DFT results

## Ba₃Au₃P₂ (space group Cmcm)
r2SCAN+rVV10 results
interband part of Im ε(ω) at a photon energy of 0.5 eV: 5.6
interband part of Im ε(ω) at a photon energy of 0.75 eV: 6.4
interband part of Im ε(ω) at a photon energy of 1 eV: 4.7
interband part of Im ε(ω) at a photon energy of 1.25 eV: 9.8
interband part of Im ε(ω) at a photon energy of 1.5 eV: 8.9
interband part of Im ε(ω) at a photon energy of 2 eV: 14

## Ba₃AgGa₄ (space group Pmmn)
r2SCAN meta-GGA results
interband part of Im ε(ω) at a photon energy of 3 eV: 12
interband part of Im ε(ω) at a photon energy of 5 eV: 5.1

## Sc₅CoZn₄ (space group P4/mmm)
r2SCAN meta-GGA results
interband part of Im ε(ω) at a photon energy of 3 eV: 12
interband part of Im ε(ω) at a photon energy of 5 eV: 7.7

## Ni6AlGe (space group P4/mmm)
r2SCAN meta-GGA results
interband part of Im ε(ω) at a photon energy of 0.5 eV: 30
interband part of Im ε(ω) at a photon energy of 0.75 eV: 69
interband part of Im ε(ω) at a photon energy of 1 eV: 73
interband part of Im ε(ω) at a photon energy of 1.25 eV: 62
interband part of Im ε(ω) at a photon energy of 1.5 eV: 48
interband part of Im ε(ω) at a photon energy of 2 eV: 26

## MnFeB₂ (space group Pmn2₁)
r2SCAN meta-GGA results
interband part of Im ε(ω) at a photon energy of 0.5 eV: 52
interband part of Im ε(ω) at a photon energy of 0.75 eV: 44
interband part of Im ε(ω) at a photon energy of 1 eV: 31
interband part of Im ε(ω) at a photon energy of 1.25 eV: 29
interband part of Im ε(ω) at a photon energy of 1.5 eV: 30
interband part of Im ε(ω) at a photon energy of 2 eV: 22

## Y₂RhAl₄Ge₂ (space group I4/mmm)
r2SCAN meta-GGA results
interband part of Im ε(ω) at a photon energy of 3 eV: 17
interband part of Im ε(ω) at a photon energy of 5 eV: 11

## Ca2Ni4Sn3Ge (space group P-4m2)
r2SCAN meta-GGA results
interband part of Im ε(ω) at a photon energy of 0.5 eV: 99
interband part of Im ε(ω) at a photon energy of 0.75 eV: 48
interband part of Im ε(ω) at a photon energy of 1 eV: 29
interband part of Im ε(ω) at a photon energy of 1.25 eV: 23
interband part of Im ε(ω) at a photon energy of 1.5 eV: 15
interband part of Im ε(ω) at a photon energy of 2 eV: 9.4

## Y10Si3Sb3 (space group P-62m)
r2SCAN meta-GGA results
interband part of Im ε(ω) at a photon energy of 0.5 eV: 36
interband part of Im ε(ω) at a photon energy of 0.75 eV: 24
interband part of Im ε(ω) at a photon energy of 1 eV: 15
interband part of Im ε(ω) at a photon energy of 1.25 eV: 11
interband part of Im ε(ω) at a photon energy of 1.5 eV: 17
interband part of Im ε(ω) at a photon energy of 2 eV: 15

## Sc₂MgSn₂ (space group P4/mbm)
r2SCAN meta-GGA results
interband part of Im ε(ω) at a photon energy of 0.5 eV: 41
interband part of Im ε(ω) at a photon energy of 0.75 eV: 29
interband part of Im ε(ω) at a photon energy of 1 eV: 20
interband part of Im ε(ω) at a photon energy of 1.25 eV: 19
interband part of Im ε(ω) at a photon energy of 1.5 eV: 26
interband part of Im ε(ω) at a photon energy of 2 eV: 20

## Ca₂YSn₉ (space group P4/mmm)
r2SCAN meta-GGA results
interband part of Im ε(ω) at a photon energy of 0.5 eV: 128
interband part of Im ε(ω) at a photon energy of 0.75 eV: 110
interband part of Im ε(ω) at a photon energy of 1 eV: 80
interband part of Im ε(ω) at a photon energy of 1.25 eV: 51
interband part of Im ε(ω) at a photon energy of 1.5 eV: 40
interband part of Im ε(ω) at a photon energy of 2 eV: 21

## Nb₂B₃ (space group Cmcm)
r2SCAN meta-GGA results
interband part of Im ε(ω) at a photon energy of 0.5 eV: 89
interband part of Im ε(ω) at a photon energy of 0.75 eV: 64
interband part of Im ε(ω) at a photon energy of 1 eV: 42
interband part of Im ε(ω) at a photon energy of 1.25 eV: 27
interband part of Im ε(ω) at a photon energy of 1.5 eV: 23
interband part of Im ε(ω) at a photon energy of 2 eV: 18

## SrPt₂In₂ (space group P2₁/m)
r2SCAN meta-GGA results
interband part of Im ε(ω) at a photon energy of 0.5 eV: 70
interband part of Im ε(ω) at a photon energy of 0.75 eV: 42
interband part of Im ε(ω) at a photon energy of 1 eV: 37
interband part of Im ε(ω) at a photon energy of 1.25 eV: 27
interband part of Im ε(ω) at a photon energy of 1.5 eV: 22
interband part of Im ε(ω) at a photon energy of 2 eV: 15